Within DFT-r2SCAN, Sr2ZnO3 in C2/c is found to have an electric field gradient (EFG) Vzz at zinc nuclei of 3.85 ×10²¹ V/m², a Zn-site field-gradient asymmetry parameter of 0.99, an absolute value of eQV_zz/h at the zinc nucleus of 11.4 MHz and a maximum zinc nuclear quadrupole resonance (NQR) frequency of 3.01 MHz.

As4La2NiRh3 in P-4m2, #115 was studied in DFT-r2SCAN, where its electric field gradient (EFG) Vzz at lanthanum nuclei equals -1.23 ×10²¹ V/m², its La-site field-gradient asymmetry parameter equals 0.05, its absolute value of eQV_zz/h at the lanthanum nucleus equals 6.14 MHz, its maximum lanthanum nuclear quadrupole resonance (NQR) frequency equals 1.31 MHz, its electric field gradient (EFG) Vzz at nickel nuclei equals 0.41 ×10²¹ V/m² and its Ni-site field-gradient asymmetry parameter equals 0.00.